First-principles data

| Compound | Space group | Theory | Remark | Result |
|---|---|---|---|---|
| cubic SrO(100)/trigonal Tm2O2S(01-11) heterointerface | - | r2SCAN+rVV10 with HSE06 band edges | 4f levels left out | E_v(SrO) - E_v(Tm2O2S) -0.407 eV; E_c(SrO) - E_c(Tm2O2S) 0.236 eV |
| half-Heusler ZrCoBi(100) with a fcc Pt(100) overlayer | - | r2SCAN+rVV10 | - | shortest interfacial contact distance 2.48 Å; potential step due to the interface dipole 2.26 eV |
| monoclinic BiHf2O8Y | P2, No. 3 | r2SCAN | - | electronic contribution to the dielectric constant from r2SCAN 4.74 |
| β-PbF2(111) with a fcc Co(111) overlayer | - | r2SCAN+rVV10 | - | shortest interfacial contact distance 2.10 Å; potential step due to the interface dipole 1.10 eV |
| Ba5As3Br | P63/mcm | r2SCAN+rVV10 | - | ΔE_f -1.6 eV per atom |
| Ti(11-20)/MoTe2 monolayer contact | - | r2SCAN+rVV10 with HSE06 band edges | the sheet didn't stay whole; this method failed a lab check: a barrier's change between two contacts, against spectra | electron Schottky barrier 0.891 eV; hole Schottky barrier 0.485 eV |
| Ga0.875In0.125As/Al0.5625In0.4375P heterojunction on a (001) Ga0.875In0.125As substrate | - | HSE06+SOC | - | E_c(Al0.5625In0.4375P) - E_c(Ga0.875In0.125As) 0.268 eV; E_v(Ga0.875In0.125As) - E_v(Al0.5625In0.4375P) 0.759 eV; calculated band gap of Ga0.875In0.125As 1.05 eV; calculated band gap of Al0.5625In0.4375P 2.08 eV |
| rhombohedral CuLiMg3S4 | R3m, No. 160 | r2SCAN | - | electronic contribution to the dielectric constant from r2SCAN 5.38 |
| GaP(100) with a TiAl overlayer | - | r2SCAN | - | interfacial energy per unit area (γ_int) 0.366 J/m^2 |
| BiTeI/WSe2 vdW heterojunction | - | HSE06 with r2SCAN's spin-orbit shift | - | calculated band gap of WSe2 1.72 eV; calculated band gap of BiTeI 1.17 eV |
| HfS2 on Mo0.25W0.75Se2 | - | r2SCAN+rVV10 with HSE06 band edges | - | E_c(HfS2) - E_c(Mo0.25W0.75Se2) -1.23 eV |
| cubic GaSb(110) with a cubic NaCl(110) overlayer, lattice match 2 | - | r2SCAN+rVV10 | - | interfacial work of separation 0.192 J/m^2; shortest interfacial contact distance 2.48 Å; potential step due to the interface dipole -0.783 eV |
| 4H-CdBr2(0001) [4H polytype]/rhombohedral NiCl2(0001) heterointerface | - | r2SCAN+rVV10 with HSE06 band edges | - | E_v(CdBr2) - E_v(NiCl2) 0.349 eV; E_c(CdBr2) - E_c(NiCl2) 0.00290 eV |
| orthorhombic Ta3N5(001) with a cubic AlSb(110) overlayer | - | r2SCAN+rVV10 | - | interfacial work of separation 1.04 J/m^2; shortest interfacial contact distance 1.90 Å; potential step due to the interface dipole 1.20 eV |
| P-6m2 WC(10-10) on I4/mmm Pt2Si(101) | - | r2SCAN+rVV10 | - | interfacial work of separation 3.16 J/m^2; shortest interfacial contact distance 2.08 Å; Φ(WC) − Φ(Pt2Si) 0.363 eV |
| rock-salt LiF(100)/tetragonal LaOBr(001) heterointerface | - | r2SCAN+rVV10 with HSE06 band edges | - | E_v(LiF) - E_v(LaOBr) -1.49 eV; E_c(LiF) - E_c(LaOBr) 5.34 eV |
| cubic K2PdCl6(111) with a fcc Au(111) overlayer | - | r2SCAN+rVV10 | this method failed a lab check: work of separation | interfacial work of separation 0.661 J/m^2 |
| Fm-3m K2Se(111) on Pnma Sr2Ge(100) | - | r2SCAN+rVV10 | - | interfacial work of separation 0.641 J/m^2; shortest interfacial contact distance 3.26 Å; potential step due to the interface dipole -1.82 eV |
| Nb(110) in contact with HfO2(101) (tetragonal zirconia structure) | - | r2SCAN+rVV10 | this method failed a lab check: a work of adhesion's change between two substrates | interfacial work of separation 2.03 J/m^2; work of adhesion W_ad (at most 2γ_metal) 2.03 J/m^2; contact angle 100 ° |
| Fm-3m NaCl(100) on I4/m Ga2Te5(101) | - | r2SCAN+rVV10 with HSE06 band edges | - | E_v(NaCl) - E_v(Ga2Te5) -2.19 eV; E_c(NaCl) - E_c(Ga2Te5) 3.00 eV |
| PbTiO3/CaSnO3 heterojunction on a (001) PbSn0.75Ti0.25O3 substrate | - | a dielectric-dependent hybrid+SOC | - | E_v(PbTiO3) - E_v(CaSnO3) 1.87 eV; calculated band gap of PbTiO3 2.30 eV; calculated band gap of CaSnO3 4.61 eV |
| PdBi2/α-In2Se3 monolayer (tetrahedral In down) contact | - | r2SCAN+rVV10 | - | unrelaxed W_sep 0.321 J/m^2; vertical separation d_z at the interface 3.37 Å; WF of the contact 3.83 eV; change in vacuum level upon adsorption of the 2D material 1.67 eV |
| Fm-3m PbF2(110) on I-42d AgInSe2(110) | - | r2SCAN+rVV10 with HSE06 band edges | - | E_v(PbF2) - E_v(AgInSe2) -2.08 eV; E_c(PbF2) - E_c(AgInSe2) 2.47 eV |
| cubic Ge(100) with a marcasite-type NiSb2(101) overlayer | - | r2SCAN+rVV10 | - | shortest interfacial contact distance 2.44 Å; potential step due to the interface dipole 0.227 eV |